- a single Co adatom on Co(0001) with Ta in a quarter of its top layer: transition-state theory on RPBE (remark: not checked against measurements; the added element's arrangement is assumed; the prefactor is assumed, and may be tenfold off) rate per path of exchange with a surface atom (25 °C) 1.6e-07 s⁻¹, rate per path of exchange with a surface atom (100 °C) 0.0013 s⁻¹, rate per path of exchange with a surface atom (250 °C) 34 s⁻¹, rate per path of exchange with a surface atom (400 °C) 9800 s⁻¹